{"formula": "a-SiO2 (1.4 free OH nm⁻²)", "case": "etch step (*O)2SiF2 + HCl(g) → (*O)SiClF2 + *OH (HCl breaking the Si-O back bond; once the site has reacted with 1 HF), Si site with initial bond lengths Si-F 1.58, 1.58 Å and Si-O 1.59, 1.61 Å, breaking the 1.59 Å bond, 1.45 nm² cell", "xc": "HSE06-D3(BJ)//r2SCAN+rVV10 with a ωB97M-V cluster correction", "remark": "not checked against measurements; one patch of a glass that a learned potential made; one site of one small amorphous model; the surface is metastable, as it has a lower form", "pre-reaction adsorption energy (negative = favorable) [eV]": -0.35, "product energy minus the sum of the isolated reactant energies [eV]": 0.22}